DFT results

2D Ga2S3 monolayer of the α-In2Se3 structure type, at -2% biaxial strain, uniform polarization reversal at fixed lattice, starting with the fourfold metal below and sixfold above, s is the path length over all atoms; r²SCAN+rVV10 (remark: not checked against measurements); electrostatic potential difference at s = 0.29 Å (top vacuum minus bottom vacuum) -1.65 V; electrostatic potential difference at s = 0.57 Å (top vacuum minus bottom vacuum) -1.56 V; electrostatic potential difference at s = 0.84 Å (top vacuum minus bottom vacuum) -1.34 V; electrostatic potential difference at s = 1.12 Å (top vacuum minus bottom vacuum) -1.04 V; electrostatic potential difference at s = 1.39 Å (top vacuum minus bottom vacuum) -0.67 V; electrostatic potential difference at s = 1.64 Å (top vacuum minus bottom vacuum) -0.31 V